Calculated properties

HSE06-D3(BJ)//r²SCAN+rVV10 run on methylated a-SiO₂ (SiOCH model) with 2.8 Si-CH₃ and 1.4 OH per nm², inhibitor layer of phenylphosphonic acid (bound by PhPO3H2 + OH* → PC6H6O3* + H2O), 1.45 nm² cell (remark: r2SCAN+rVV10 missed its lab check on layers' densities and losses; another form might fill its gaps; one patch of a glass that a learned potential made; the slab may have a lower form; this layer may not form) finished: reaction energy per additional molecule on increasing the coverage from 0 to 0.7 nm⁻² = -0.73 eV, reaction energy per additional molecule on increasing the coverage from 0.7 to 1.4 nm⁻² = 0.29 eV